According to r2SCAN with semicore states, a Zn atom (bonded to 4 O at 1.93 to 2.08 Å) in amorphous phase of In-Ga-Zn-O with 1:1:2 cation stoichiometry (defect-free, quenched sample 3) (remark: such values missed their lab check; a learned potential made the glass) has an electric quadrupole interaction constant C_Q(⁶⁷Zn) of -18.8 MHz.